Simulation summary

| Compound | System | Functional | Remark | Result |
|---|---|---|---|---|
| amorphous InGaO_x (In/Ga = 1/1) | In atom (bonded to 5 O at 2.03 to 2.29 Å), defect-free, melt-quenched sample 5 | LAK on r2SCAN geometries | such values missed their lab check, which had only other elements; a learned potential made the glass | ¹¹⁵In C_Q 205 MHz |
| gaseous BEt2 | name: diethylboron | binary-encounter-Bethe (BEB) theory on Hartree-Fock orbitals with an ωB97M-V threshold | this method missed its lab check | maximum total electron-impact ionization cross section 13.4 Å² |